At the r²SCAN on HSE06 geometries level, tantalum in an interstitial position in m-hafnium oxide (charge +2, spin 1/2, about C1 symmetry, nucleus: Ta with 7 O at 2.07 to 2.39 Å and 2 Hf at 2.54 to 2.76 Å, part of the defect and with the most spin) (remark: transition-metal guests' couplings missed their lab check; the orbital term is left out, and may be large; the isotropic part lacks core polarization; in a test radical the isotropic part was over 25% off the all-electron value) shows a tantalum-181 axial hyperfine constant (A∥ − a)/2 of 58.3 MHz. According to r²SCAN on HSE06 geometries, interstitial Ta in β-Si3N4 [P63/m] (charge +2, spin 3/2, about S6 symmetry, nucleus: Ta with 6 N at 2.37 Å, part of the defect and with the most spin) (remark: transition-metal guests' couplings missed their lab check; the orbital term is left out, and may be large; the isotropic part lacks core polarization; in a test radical the isotropic part was over 25% off the all-electron value) has a tantalum-181 axial hyperfine constant (A∥ − a)/2 of -4.48 MHz.